Computed values

Compound & Functional & Remark & Result \\
\hline
P4/mbm Nb3Si2(100) on Fm-3m Cu(111), fit 4 & r2SCAN+rVV10 & - & work of separation W_sep 3.21 J/m²; shortest interatomic distance across the interface 2.33 Å; contact potential difference V_CPD -1.47 eV \\
AgAlTe2(101) (I-42d) on GeSe(001) (Pnma) & r2SCAN+rVV10 & - & work of separation W_sep 0.307 J/m²; shortest interatomic distance across the interface 2.54 Å; interface dipole (ID) 0.164 eV \\
Re(10-11) (P63/mmc) on SrAl4O7(110) (C2/c), coincidence cell 2 & r2SCAN+rVV10 & this method failed a lab check: work of separation & work of separation W_sep 1.99 J/m² \\
P-3m1 CaCd2P2(10-11) on Pm-3m BaSnO3(100) & r2SCAN+rVV10 & - & work of separation W_sep 1.63 J/m²; shortest interatomic distance across the interface 2.39 Å; interface dipole (ID) 0.309 eV \\
film of Pb(111) on Nb-terminated 211 MAX-structured Nb2AlC(0001) & r2SCAN+rVV10 & - & work of separation W_sep 2.83 J/m²; work of adhesion Wad (at most 2γ_metal) 0.931 J/m²; wetting angle 0 deg; interfacial spacing d 2.48 Å \\
V(110) (Im-3m) on Cu2O(110) (Pn-3m) & r2SCAN+rVV10 & this method failed a lab check: work of separation & work of separation W_sep 4.54 J/m² \\
Ag(100) (Fm-3m) on ZnAl2Te4(100) (I-4) & r2SCAN+rVV10 & this method failed a lab check: work of separation & work of separation W_sep 0.603 J/m² \\
NdTe(100) (Fm-3m) on Rh2P(100) (Fm-3m) & r2SCAN+rVV10 & - & work of separation W_sep 2.56 J/m²; shortest interatomic distance across the interface 2.52 Å; contact potential difference V_CPD -1.14 eV \\
ZnGa2O4(111) (Fd-3m) on PtS(110) (P42/mmc) & r2SCAN+rVV10 & - & work of separation W_sep 1.78 J/m²; shortest interatomic distance across the interface 2.06 Å; interface dipole (ID) -1.48 eV \\
InN(11-20) (P63mc) on AlInN2(010) (Pmc21) [wurtzite (10-10)], coincidence cell 2 & r2SCAN+rVV10 & - & work of separation W_sep 1.60 J/m²; shortest interatomic distance across the interface 1.55 Å; interface dipole (ID) 0.489 eV \\
Nb3Te4(10-10) (P63/m) on AgInS2(101) (I-42d) & r2SCAN+rVV10 & this method failed a lab check: work of separation & work of separation W_sep 1.06 J/m² \\
TiO2(101) (I41/amd) on Ca2Al2O5(010) (Ima2) & r2SCAN+rVV10 & - & work of separation W_sep 2.18 J/m²; shortest interatomic distance across the interface 1.78 Å; interface dipole (ID) 0.466 eV \\
Pnnm Ti2Se(010) on Fm-3m Cu(111), fit 2 & r2SCAN+rVV10 & - & work of separation W_sep 2.61 J/m²; shortest interatomic distance across the interface 2.34 Å; contact potential difference V_CPD -1.16 eV \\
Nb(110) (Im-3m) on Pd16S7(110) (I-43m) & r2SCAN+rVV10 & - & work of separation W_sep 4.24 J/m²; shortest interatomic distance across the interface 2.50 Å; contact potential difference V_CPD 0.0123 eV \\
Cu2ZnGeSe4(101) (I-42m) on HfSe2(0001) (P-3m1) & r2SCAN+rVV10 & - & work of separation W_sep 0.223 J/m²; shortest interatomic distance across the interface 3.41 Å; interface dipole (ID) -0.120 eV \\
Fm-3m Ag(111) on Pnna GeAsSe(001), fit 2 & r2SCAN+rVV10 & this method failed a lab check: work of separation & work of separation W_sep 0.637 J/m² \\
PrHg(110) (Pm-3m) on Cr3C2(001) (Pnma) & r2SCAN+rVV10 & - & work of separation W_sep 3.11 J/m²; shortest interatomic distance across the interface 2.65 Å; contact potential difference V_CPD -1.31 eV \\
Na(110) (Im-3m) on Mo3Al2C(110) (P4132) & r2SCAN+rVV10 & - & work of separation W_sep 1.29 J/m²; shortest interatomic distance across the interface 2.48 Å; contact potential difference V_CPD -1.48 eV \\
film of Co(0001) on Mg-terminated cubic perovskite-structured KMgF3(001) & r2SCAN+rVV10 & this method failed a lab check: a work of adhesion's change between two substrates & work of separation W_sep 0.530 J/m²; work of adhesion Wad (at most 2γ_metal) 0.525 J/m²; wetting angle 143 deg \\
I4/mmm In(101) on P6/mmm ThIr5(10-10), fit 2 & r2SCAN+rVV10 & - & work of separation W_sep 2.67 J/m²; shortest interatomic distance across the interface 2.67 Å; contact potential difference V_CPD -1.62 eV \\
Cu2O(111) (Pn-3m) on MgAl2Se4(0001) (R-3m) & r2SCAN+rVV10 & - & work of separation W_sep 0.593 J/m²; shortest interatomic distance across the interface 1.84 Å; interface dipole (ID) 0.848 eV \\
NiSi(011) (Pnma) on Nb3B4(001) (Immm) & r2SCAN+rVV10 & - & work of separation W_sep 4.40 J/m²; shortest interatomic distance across the interface 2.19 Å; contact potential difference V_CPD 0.810 eV \\
film of Zn(0001) on rock salt-structured MgO(110) & r2SCAN+rVV10 & this method failed a lab check: a work of adhesion's change between two substrates & work of separation W_sep 1.44 J/m²; work of adhesion Wad (at most 2γ_metal) 1.15 J/m²; wetting angle 0 deg \\
Xe(100) (Fm-3m) on GeTe(100) (Fm-3m) & r2SCAN+rVV10 & - & work of separation W_sep 0.178 J/m²; shortest interatomic distance across the interface 4.25 Å; interface dipole (ID) -0.158 eV \\